Computed values

GaCo₂Hf (Fm3̄m, no. 225) | WC | density of states within about 0.2 eV of the Fermi level 0.412 states/eV per atom | mean Fermi velocity 3.438 10⁵ m/s | spin polarisation near the Fermi level 70.15 % | largest spin moment on one atom 0.576 μB